Simulation summary

crystal; symmetry; system; theory; remark; result
reaction TeO2(OH)2(g) → TeO(OH)2(g) + O(g); -; -; PBE0-D3(BJ)//ωB97X-D3(BJ); not checked against measurements; bond dissociation energy at 0 K 2.04 eV
iridium (Ir); #225; free-standing (110) slab, 0.27 nm thick,, number of atomic layers: 2, T: 300 K, transport axis: [1-10]; r2SCAN; not checked against measurements; "ballistic conductance per width (Fermi level shifted by -0.2 eV) 5.85 G₀/nm; ballistic conductance per width (Fermi level shifted by -0.1 eV) 6.16 G₀/nm; ballistic conductance per width (Fermi level shifted by +0.1 eV) 6.78 G₀/nm; ballistic conductance per width (Fermi level shifted by +0.2 eV) 7.06 G₀/nm"
splitting of LiCl(g) into atomic lithium and atomic chlorine; -; -; r2SCAN-D4//ωB97X-D3(BJ); not checked against measurements; bond dissociation energy at 0 K 4.73 eV
reaction between the adsorbates Al(CH3CH(CH2)CH3) and H that leaves one Al adatom and surface-bound CH3CH(CH3)CH3 on RhAl(110) terminated by aluminum and rhodium; -; -; rev-vdW-DF2; this method puts whole depositions too far uphill; reaction energy (each species adsorbed separately) 0.44 eV
freestanding (001)-oriented tetragonal Hf0.5Zr0.5O2 (P42/nmc) thin film with a thickness of 8 cation layers; -; indices based on a 3.6 × 3.6 × 5.2 Å unit cell, layered Hf/Zr ordering, bare surfaces; one-shot HSE06 on r2SCAN+rVV10 orbitals and geometries; "not checked against measurements; the k-mesh can miss a band edge"; electron affinity (from the bulk band edge, mean of both faces) 2.93 eV
tungsten (W); #229; free-standing (110) slab, 1.12 nm thick,, number of atomic layers: 5, T: 300 K, transport axis: [1-1-1]; RPBE on rescaled r2SCAN geometries; not checked against measurements; "ballistic conductance per width (Fermi level shifted by -0.2 eV) 15.6 G₀/nm; ballistic conductance per width (Fermi level shifted by -0.1 eV) 15.7 G₀/nm; ballistic conductance per width (Fermi level shifted by +0.1 eV) 18.4 G₀/nm; ballistic conductance per width (Fermi level shifted by +0.2 eV) 19.7 G₀/nm"
L10 CdPd; -; -; HSE06; not checked against measurements; "product ρλ of resistivity and mean free path (constant mean free path, along a) 14.7 ×10⁻¹⁶ Ω m²; product ρλ of resistivity and mean free path (constant mean free path, along c) 8.56 ×10⁻¹⁶ Ω m²; product ρλ of resistivity and mean free path (constant mean free path, averaged over directions) 11.9 ×10⁻¹⁶ Ω m²"
amorphous Ta2O5 film surface with an areal OH density of 4.7/nm²; -; "reaction O-H* + Ru(EtCp)2 → O-Ru(EtCp)* + EtCpH (Ru(EtCp)2 = bis(ethylcyclopentadienyl)ruthenium) at a full inhibitor layer of trimethoxy(propyl)silane (bound by Si(nPr)(OMe)3 + H* → SiC5H13O2* + CH4O; 1.6 per nm²), 1.27 nm² slab cell, gas phase at 10 Pa"; transition-state theory on optB88-vdW//r2SCAN+rVV10; "not checked against measurements; one patch of a glass that a learned potential made; the separated products may be too high; the slab has a lower form; with estimated vibrations"; "Arrhenius activation energy of desorption of the gaseous product (250 °C) 0.75 eV; log10 of the rate constant of desorption of the gaseous product in s⁻¹ (250 °C) 12.4"
Ru4LaSb12; #204; relaxed using the r2SCAN functional; r2SCAN + Boltzmann transport with a constant mean free path; this method missed its lab check; "apparent carrier density from the size of the mean Hall coefficient at 295 K 0.398 ×10²² cm⁻³; Hall mobility at 295 K per nm of mean free path 4.16 cm²/(V s)"
TiO2 in the rutile structure with Ge occupying 1 of the Ti sites in 8 formula units; -; pseudomorphic (101) film on MoO2, P1 symmetry, referred to the ideal rutile axes; LDA; "not checked against measurements; undoped rutile TiO2 comes out much too soft; includes local shifts around the defects"; "mean polar displacement of Ti along a 0.017 Å; mean polar displacement of Ti along b 0.024 Å; mean polar displacement of Ti along c 0.001 Å"
gas-phase dissociative ionization e⁻ + PhNO2 → C6H4NO2⁺ (SMILES O=[N+]([O-])c1[c]cccc1) (rearranged) + H + 2 e⁻; -; parent molecule: nitrobenzene; B2GP-PLYP-D3(BJ)//ωB97X-D3(BJ); this method's mean absolute error is over its lab check's limit; thermochemical threshold energy at 0 K 12.49 eV
OH-terminated α-cristobalite SiO2(101) bearing 4.9 single Si–OH groups per square nanometer; -; "O atom (in Cl3H3HfO4Ta; bonded to H and Ta) of the adsorbed product of the step Ta-O-H* + HfCl4 → Ta-O-HfCl3* + HCl (earlier: TaCl5 binds at O-H and loses Cl as HCl, then H2O replaces the grafted group's Cl with OH, releasing HCl (four times)), θ = 0.61 nm⁻²"; r2SCAN ΔSCF on r2SCAN+rVV10 geometries; "not checked against measurements; the product may have lower forms"; "core-level O 1s binding-energy shift (relative to O bonded to 2 H in gaseous H2O) -1.37 eV; initial-state part of the O 1s shift (relative to O bonded to 2 H in gaseous H2O) 1.30 eV; final-state (screening) part of the O 1s shift (relative to O bonded to 2 H in gaseous H2O) -2.67 eV"